Computed values

Calculations on melt-quenched amorphous Ge–Se (18 at.% Ge and 82 at.% Se) with r2SCAN+rVV10 (remark: a learned potential made the glass; this method failed its lab check; its conductivities tend to be low) yield an Allen-Feldman thermal conductivity at 600 K of 0.134 W/(m K).
Calculations on amorphous In10Ge5S85 with r2SCAN+rVV10 (remark: a learned potential made the glass; this method failed its lab check; its conductivities tend to be low) yield an Allen-Feldman thermal conductivity at 600 K of 0.173 W/(m K).
Calculations on melt-quenched amorphous Si–Te–Se (39 at.% Si, 11 at.% Te and 50 at.% Se) with r2SCAN+rVV10 (remark: a learned potential made the glass; this method failed its lab check; its conductivities tend to be low) yield an Allen-Feldman thermal conductivity at 100 K of 0.126 W/(m K), an Allen-Feldman thermal conductivity at 150 K of 0.140 W/(m K), an Allen-Feldman thermal conductivity at 200 K of 0.148 W/(m K), an Allen-Feldman thermal conductivity at 250 K of 0.153 W/(m K), an Allen-Feldman thermal conductivity at 400 K of 0.160 W/(m K) and an Allen-Feldman thermal conductivity at 500 K of 0.162 W/(m K).
Calculations on melt-quenched amorphous Nb₀.₄₃Ta₀.₃Ti₀.₂₇Ox with r2SCAN+rVV10 (remark: a learned potential made the glass; this method failed its lab check; its conductivities tend to be low) yield an Allen-Feldman thermal conductivity at 600 K of 0.900 W/(m K).